[a mean-field microkinetic model on r2SCAN+rVV10//rev-vdW-DF2 (worse than guessing on published processes)] thermal ALD of platinum on Pt(111) with Pt(CH₃)₂(CO)₂ as the precursor, followed by CH₃CH₂I and then H₂, doses: 10 Pa for 2 s then 100 Pa for 10 s then 100 Pa for 10 s, with 5 s purges (remark: this model missed its lab check; the model has no sink for the precursor's carbon, so any that stays limits growth; unlimited, CVD-like growth from an endless supply of gas, with solid C favoured): net GPC (Pt, 300 °C) = 1000 atoms/nm², net GPC (Pt, 400 °C) = 23000 atoms/nm²